First-principles data

- reaction Ti(CH3NCH2)(N(CH3)2)Cl2* → Ti(N(CH3)2)Cl2* + CH3NCH2* on Si-terminated C49-TiSi2(021) (axes a < c < b): rev-vdW-DF2 length of the breaking Ti-N bond in the transition state 3.12 Å, rigid-slab imaginary frequency at the first-order saddle point, given as a positive number 125 cm⁻¹, net charge on the adsorbate at the saddle point (Bader partitioning) -1.53 e, ZPE correction to the forward barrier -0.01 eV